Sc2HfInC (P4/mmm) by DFT (PBEsol) → compression modulus 122 GPa
Ba₄Zn (I4/mmm) by r2SCAN meta-GGA → compression modulus 11 GPa
CaMg₂Sb₂ (P3̄m1), at 8 GPa by PET-OMAD-S (machine-learned potential) → compression modulus 73 GPa
CdTl₄Sb₄S (R3m) by PET-MAD-S 1.6 (machine-learned potential) → compression modulus 41 GPa
Hf₃TeS₂H₃Br₃ (Cm) by rVV10 → compression modulus 40 GPa
Cd₃Hg₂S₃Se₂ (R3m) by Stillinger-Weber (force field) → compression modulus 58 GPa
Ag2CuGeTe4 (I-42m) by DFT (PBEsol) → compression modulus 53 GPa
BaPdAsO6 (P312) by DFT (PBEsol) → compression modulus 104 GPa